free-standing (100) slab of tetragonal (P42/nmc) HfO2 with 8 cation layers, indices referred to a 3.6 × 3.6 × 5.2 Å cell, 3 O adsorbed as peroxide per 37 Å² surface cell on each side; r²SCAN+rVV10 (remark: not checked against measurements; it may have no barrier to the lower form; only metastable); surface stress component parallel to the 5.16 Å lattice vector (positive = tensile) 1.11 N/m; in-plane surface stress normal to the 5.16 Å lattice vector (positive = tensile) 0.99 N/m; absolute value of the shear surface stress τ_xy with x parallel to the 5.16 Å lattice vector 0.34 N/m